{"compound": "reaction Ru(acac)2(CO)2* → Ru(acac)(CO)2* + acac* on Ru(0001) precovered with 1.9 acac per nm²", "system": "1.59 nm² cell, acac: acetylacetonate", "method": "rev-vdW-DF2", "remark": "this method missed its lab check on clean surfaces' barriers; a lower path may have been missed; DFT didn't follow the whole path", "barrier height from the adsorbed reactant to the transition state [eV]": 0.93}
{"compound": "GaMe3 adsorbed on bare monoclinic HfO2(001)", "system": "coverage 0.95 per nm², intact", "method": "r2SCAN+rVV10", "remark": "not checked against measurements; the surface is metastable, as it has a lower form", "E_slab+ads − E_slab − E_ads,free [eV]": -1.67}
{"compound": "bare anatase TiO2(101)", "system": "ordered monolayer of the phosphonic acid C10H6F17O3P (R-PO(OH)2 → RPO3H* + H*, R = 1H,1H,2H,2H-perfluorodecyl, H* on a surface anion)", "method": "rev-vdW-DF2", "remark": "not checked against measurements; a small difference, which magnifies errors", "reaction energy ΔEr per molecule inserted into the monolayer (from 2.07 to 2.58 molecules/nm², negative if downhill) [eV]": -3.5, "reaction energy ΔEr per molecule inserted into the monolayer (from 2.58 to 3.45 molecules/nm², negative if downhill) [eV]": -2.6}
{"compound": "gas-phase reaction Nb((CH3)3CN)(N(CH3)2)3 → Nb((CH3)3CN)(CH3NCH2)(N(CH3)2) + HN(CH3)2", "method": "transition-state theory on r2SCAN-D4//PBE0-D3(BJ) with Lindemann falloff", "remark": "the same calculation in ωB97M-V missed its lab check on main-group rates; the saddle lies below the separated products", "log10(k_max / s⁻¹) at 300 °C in 100 Pa N2, with k_max an upper bound on the rate constant": -2.1}
{"compound": "Sn adatom on free-standing h-BN monolayer containing a four-atom nanopore (one N and its three nearest neighbours) with one H attached to each of its 6 rim atoms", "method": "rev-vdW-DF2 on r2SCAN+rVV10 geometries", "remark": "the same calculation in r2SCAN+rVV10 missed its lab check", "adsorption energy at the most stable site, relative to the isolated atom (positive = bound) [eV]": 0.66, "ETS − E_free atom for penetration through the sheet [eV]": 1.03, "energy of the lowest-energy site referenced to the adatom on the pristine sheet [eV]": -0.14, "energy relative to an adatom on the pristine sheet at the transition state for passing through [eV]": 1.54}
{"compound": "MoSi2", "space_group": "I4/mmm", "system": "Cu migration by the vacancy mechanism, on Mo's site, paired with a vacancy of Mo", "method": "r2SCAN", "remark": "this method missed its lab check; may not be converged with the cell's size; an upper bound", "Ea for diffusion at constant cv [eV]": 6.03}
{"compound": "NO/CoSi2(110), Co/Si-terminated surface", "system": "1.21 nm² cell", "method": "RPBE//rev-vdW-DF2", "remark": "not checked against measurements", "average adsorption energy per adsorbate at a coverage of 0.8 nm⁻² (negative if bound) [eV]": -1.78, "average adsorption energy per adsorbate at a coverage of 3.3 nm⁻² (negative if bound) [eV]": -1.78, "average adsorption energy per adsorbate at a coverage of 4.9 nm⁻² (negative if bound) [eV]": -1.67, "average adsorption energy per adsorbate at a coverage of 6.6 nm⁻² (negative if bound) [eV]": -1.65, "average adsorption energy per adsorbate at a coverage of 8.2 nm⁻² (negative if bound) [eV]": -1.59, "average adsorption energy per adsorbate at a coverage of 9.9 nm⁻² (negative if bound) [eV]": -1.52}
{"compound": "amorphous ZrO2", "system": "one N2 molecule, at one cell's bottleneck, in a ring of 5 Zr and 5 O atoms, centred 1.2 Å from the nearest atom of the undisturbed glass, closest contact N to O 2.25 Å, at the transition state", "method": "r2SCAN+rVV10", "remark": "a learned potential made the glass; bonds of the glass change; for the intact gas, which may also react with the glass; a lower path may be missing", "highest harmonic normal-mode frequency of the gas species with the glass network fixed [cm-1]": 2270, "2nd highest harmonic eigenfrequency of the guest with the glass immobilised [cm-1]": 470, "3rd highest harmonic vibrational wavenumber of the guest in the rigid glass [cm-1]": 370, "harmonic wavenumber ν̃ of the 4th highest guest mode in a rigid glass matrix [cm-1]": 290, "harmonic wavenumber ν̃ of the 5th highest guest mode in a rigid glass matrix [cm-1]": 230}
{"compound": "a-InGaZnO4 model prepared by cooling at 3 K/ps", "system": "Zn atom (bonded to 4 O; 2.99 Å from the defect) at interstitial H (charge +1; as a hydroxyl; nearest metals Zn at 2.3 Å, Ga at 2.4 Å, In at 2.5 Å, In at 2.8 Å and Zn at 3.0 Å)", "method": "r2SCAN", "remark": "such values missed their lab check; a learned potential made the glass; includes a lasting rearrangement of the glass", "⁶⁷Zn quadrupole coupling C_Q (eQV_zz/h) [MHz]": 21.5, "EFG asymmetry parameter η": 0.07}
{"compound": "alpha-quartz SiO2", "space_group": "P3221", "system": "Zr on Si's site next to a vacancy of O, charge 0, atom: O with 1 Si at 1.61 Å and 1 Zr at 1.92 Å, 1.9 Å from the defect", "method": "r2SCAN ΔSCF", "remark": "such values missed their lab check", "O 1s XPS chemical shift relative to the defect-free host [eV]": -0.89, "O 1s initial-state CLS vs. defect-free bulk [eV]": -0.15, "final-state relaxation contribution to the O 1s BE shift from the perfect-lattice value [eV]": -0.74}
{"compound": "fcc Cu", "system": "Mg at a substitutional site", "method": "RPBE", "remark": "the same calculation in PBEsol missed its lab check", "isotropic elastic dipole (positive for lattice expansion) [eV]": 4.6}
{"compound": "zircon (ZrSiO4)", "system": "vacant Si site, charge -3, spin 1/2, about Cs symmetry, nucleus: Si with 4 O at 1.62 to 1.63 Å, 3.74 Å from the atom with the most spin", "method": "DD-PBE0 on HSE06 geometries", "remark": "this charge is never the stable one; the isotropic part lacks core polarization", "Si-29 contact hyperfine constant [MHz]": -24.9, "²⁹Si anisotropic hyperfine parameter b (with A∥ = a + 2b) [MHz]": -2.73}
{"compound": "oxygen–yttrium neutral-atom pair in isolation", "system": "lowest electronic state found, head-on collision, by centre-of-mass energy", "method": "scalar-relativistic ωB97M-V", "remark": "not checked against measurements", "apsis of the collision at 1 eV [angstrom]": 1.321, "apsis of the collision at 3 eV [angstrom]": 1.283, "apsis of the collision at 10 eV [angstrom]": 1.188, "apsis of the collision at 30 eV [angstrom]": 1.040, "apsis of the collision at 100 eV [angstrom]": 0.840, "apsis of the collision at 300 eV [angstrom]": 0.644}
{"compound": "gas-phase dissociation Ni(MeCp)F → Ni(MeCp) + F", "method": "PBE0-D3(BJ)//ωB97X-D3(BJ)", "remark": "not checked against measurements", "dissociation energy at 0 K [eV]": 5.23}
{"compound": "diamond cubic Si", "system": "In at a substitutional site, charge 0, spin 1/2, about Cs symmetry, nucleus: In with 4 Si at 2.52 to 2.60 Å, part of the defect, 2.6 Å from the atom with the most spin", "method": "PBEsol on HSE06 geometries", "remark": "the cell is far too small for this state; the isotropic part lacks core polarization", "Fermi contact hyperfine parameter a of ¹¹⁵In [MHz]": -25.6, "¹¹⁵In dipolar hyperfine coupling T (A∥ = A_iso + 2T) [MHz]": 29.4}
{"compound": "a-ZrO2/a-Al2O3 stack", "system": "O atom (bonded to 1 H at 0.98 Å and 2 Al at 1.77 to 1.92 Å; bonded to the added H; 2.6 Å into the amorphous Al2O3 from the interface) at interstitial H (charge +1; 1.6 Å into the amorphous Al2O3 from the interface) in a stack", "method": "PBEsol ΔSCF on HSE06 geometries", "remark": "atoms' shifts narrowly missed their lab check; one small model of the interface; includes this model's interface dipole", "O 1s core-electron binding energy shift (ΔCEBE), zeroed at the interior average of the amorphous ZrO2 film without the defect [eV]": 2.60, "initial-state (IS) core-level shift ΔEIS of O 1s, with the mean binding energy inside the defect-free amorphous ZrO2 taken as zero [eV]": 1.08, "O 1s final-state shift, referenced to the mean peak position in the interior of the pristine amorphous ZrO2 [eV]": 1.52}
{"compound": "GaAs", "space_group": "#216", "system": "arsenic recoil atom, bonded to 4 Ga, 144-atom cell at 0 K, kicked along [1 0.08 0.09], 55° from pointing at a bonded neighbour, on a line that passes 1.5 Å from the Ga atom 4.5 Å ahead", "method": "r2SCAN molecular dynamics", "remark": "not checked against measurements; from the kinematics of one head-on collision with a free atom", "E_min of Xe ions to transfer Ed (any surviving defect) [eV]": 14.8, "threshold electron energy for any lasting knock-on damage [keV]": 349}
{"compound": "CH3CC_ad → CH2CC_ad + H_ad on the (010) facet of ScSi terminated by both Sc and Si (axis lengths c < a < b)", "method": "harmonic transition-state theory on rev-vdW-DF2", "remark": "this method missed its lab check on barriers", "log10 k_fwd (s⁻¹) at 200 °C": 4.6, "log10 k_fwd (s⁻¹) at 300 °C": 5.9, "log10 k_fwd (s⁻¹) at 400 °C": 6.8, "log10 of the reverse rate constant in s⁻¹ at 300 °C, per site at unit coverages": 4.3}
{"compound": "the aqueous conversion of [Cu(C3H4N2)(H2O)5]²⁺ (octahedral, doublet, ligand bound by 1 ring N, protonated at ring N) to [Cu(C3H4N2)(H2O)4]²⁺ (square pyramidal, doublet, ligand bound by 1 ring N, protonated at ring N)", "system": "balanced by liquid water; ligand, in any protonation state: pyrazole", "method": "r2SCAN-D4/SMD//B3LYP-D4 with no outer waters", "remark": "not checked against measurements", "standard Gibbs free energy change at 25 °C [kJ/mol]": 6.8}
{"compound": "splitting of SiCl2CH3* into CH3* and SiCl2* on the silicon-terminated (021) face of ZrSi2 (c the shortest axis, b the longest)", "method": "harmonic transition-state theory on r2SCAN+rVV10//rev-vdW-DF2", "remark": "the same calculation in rev-vdW-DF2 missed its lab check on barriers", "log10 k_fwd (s⁻¹) at 200 °C": -5.3, "log10 k_fwd (s⁻¹) at 300 °C": -2.2, "log10 k_fwd (s⁻¹) at 400 °C": -0.1, "log10 of the reverse rate constant in s⁻¹ at 300 °C, per site at unit coverages": -5.2}
{"compound": "Hf2Si", "space_group": "#140", "system": "off-center N on the Si site", "method": "LAK + defect scattering theory", "remark": "not checked against measurements", "orientationally averaged specific residual resistivity (dilute limit) [μΩ cm per at.%]": 16.0}
{"compound": "ferroelectric orthorhombic (Pca2_1) Hf0.5Zr0.5O2 with 1.56% uncompensated oxygen vacancies (per O site)", "system": "(111) film at +2% biaxial strain, one quasi-random Hf16Zr16O63 cell", "method": "r2SCAN+rVV10", "cell volume per cation [Å³]": 34.23, "average anion off-centring along the polar direction, relative to the fluorite sites [angstrom]": 0.275, "mean in-plane stress (tensile positive) [GPa]": 6.9}
{"compound": "rock salt MgO", "system": "F interstitial, in the lowest form on its migration path", "method": "HSE06", "remark": "not checked against measurements", "one third of the trace of the isotropic elastic dipole tensor, Tr(P)/3, in the -1 charge state with the Fermi energy at the valence-band edge (positive if the defect expands the lattice) [eV]": 20.2}
{"compound": "interstitial C at the metastable form of the coincidence interface of Al3Sc(111) with N-terminated wurtzite AlN(000-1)", "system": "one solute atom per 1.16 nm², matched at 4:13 surface cells, rotated by 13.9°, AlN strained by 3.2% and 3.2%", "method": "r2SCAN", "remark": "not checked against measurements; an idealized interface, with no sites tried inside the AlN; the clean interface may be only metastable", "lowest segregation energy relative to an interstitial site in bulk Al3Sc (negative = favored) [eV]": -1.68}
{"compound": "B/P co-doped amorphous silica (3 B and 2 P per 14 Si, Si28B6P4O75 supercell)", "system": "reaction B-O + HCl → B-Cl + H-O of one molecule with one B-O bond, at one 1.35 Å bond picked for a low product, with the attacked B bonded to 3 O, and the leaving O to 1 B and 1 Si at an angle of 134° to the bond", "method": "transition-state theory on r2SCAN+rVV10", "remark": "not checked against measurements; the glass is a bond-switching model; may be several orders of magnitude too high; the attacked bond doesn't fully break; no tunnelling or back reaction", "log10 of the reaction rate constant k in s⁻¹ at 25 °C, starting from the molecular precursor state beside the bond": -1.3, "lg r at 25 °C (reaction frequency r per bond in s⁻¹, gas uptake equilibrated at 1 bar)": -8.5}
{"compound": "β-Si3N4(0001) with 6.0 × 10¹⁴ cm⁻² OH and 6.0 × 10¹⁴ cm⁻² NH", "system": "reaction O-H* + HfCl4 → O-HfCl3* + HCl at a full inhibitor layer of (dimethylamino)trimethylsilane (bound by SiMe3(NMe2) + H* → SiC3H9* + C2H7N; 2.0 per nm²), less one molecule per cell,, 1.50 nm² cell, gas at 10 Pa", "method": "transition-state theory on optB88-vdW//r2SCAN+rVV10", "remark": "not checked against measurements; from a constrained structure, not a true saddle; the slab has a lower form; with estimated vibrations", "log10 of the site-normalized net reaction rate in s⁻¹ at 150 °C, with competing channels neglected": -4.5, "log10 of the site-normalized net reaction rate in s⁻¹ at 250 °C, with competing channels neglected": -1.2, "log10 of the site-normalized net reaction rate in s⁻¹ at 350 °C, with competing channels neglected": 1.1}
{"compound": "ordered Hf0.5Zr0.5O2", "space_group": "#7", "system": "pair made of F at the O position and W at the Hf position, an ordered alloy, in its lowest form at each charge", "method": "r2SCAN", "remark": "the supercell may bias an open shell's anisotropy; not checked against measurements", "dE_f/dε_∥ ((001) biaxial strain, tension positive, charge state -1, EF = E_VBM) [meV/%]": -40, "strain sensitivity of the charged-state formation energy at the VBM, q = -1, uniaxial tensile stress along [100], signed per unit tensile strain [meV/%]": 8}
{"compound": "twin boundary in MoP (WC-type, twin plane (32-51))", "method": "r2SCAN", "minimum Mo-Mo distance [angstrom]": 2.61, "smallest distance between an molybdenum atom and any phosphorus atom [angstrom]": 2.27, "minimum P-P distance [angstrom]": 2.50}
{"compound": "gas-phase reaction WF6 + Si(OCH3)(OSiH3)3 → W(OSi(OSiH3)3)F5 + CH3F", "system": "second reactant: a molecular model of a methoxy group; surface modeled: silica", "method": "transition-state theory with Eckart tunneling on ωB97M-V//ωB97X-D3(BJ)", "remark": "not checked against measurements", "log₁₀ of the rate coefficient in cm³ molecule⁻¹ s⁻¹ at 100 °C in the high-pressure limit": -46.4, "log₁₀ of the rate coefficient in cm³ molecule⁻¹ s⁻¹ at 200 °C in the high-pressure limit": -40.0, "log₁₀ of the rate coefficient in cm³ molecule⁻¹ s⁻¹ at 300 °C in the high-pressure limit": -35.7, "log₁₀ of the rate coefficient in cm³ molecule⁻¹ s⁻¹ at 400 °C in the high-pressure limit": -32.7}
{"compound": "aqueous W-O scission with OH⁻ as the etching species (WO2(OH)-OWO2OH cluster for WO3)", "system": "6 further explicit waters, etchant at 1 mol/L, hydrolysis", "method": "ωB97M-V/C-PCM//B3LYP-D4", "remark": "this method missed its lab check; the metal has fewer neighbors than in many solids, so may react far more easily than its film; the metal may hold too few waters; ωB97M-V's barriers on metals are below measured ones; forms with a further bridge, which can be much lower, were left out", "activation free energy at 25 °C (largest rise from the reactants or any earlier minimum) [kJ/mol]": 14.4, "log₁₀(k_TST/s⁻¹) per bond (25 °C, [etchant] = 1 M)": 10.3}
{"compound": "LaCuGe2", "space_group": "#63", "system": "r2SCAN structure, axes c < a < b", "method": "r2SCAN + Boltzmann transport with a constant mean free path", "remark": "not checked against measurements", "transverse orbital magnetoresistance ratio averaged over three axes for field times mean free path of 100 T nm [%]": 4.4, "transverse orbital magnetoresistance ratio averaged over three axes for field times mean free path of 1000 T nm [%]": 97, "three-axis-averaged longitudinal orbital magnetoresistance at Bλ = 100 T·nm [%]": 2.6, "three-axis-averaged longitudinal orbital magnetoresistance at Bλ = 1000 T·nm [%]": 41}
{"compound": "magnesium-doped HfO2 in the polar Pca2_1 phase, Mg on 3.12% of cation sites with compensating V_O on 1.56% of O sites", "system": "(001) film at -3% biaxial strain, one quasi-random Hf31MgO63 cell, uniform polarization reversal through the tetragonal structure", "method": "PBEsol", "remark": "not checked against measurements", "switching barrier Eb [meV per formula unit]": 67.3, "E_reversed − E_initial (dopants fixed in place) [meV per formula unit]": 12.4, "spontaneous polarisation along c, taken as half the switched charge [μC/cm²]": 59.0}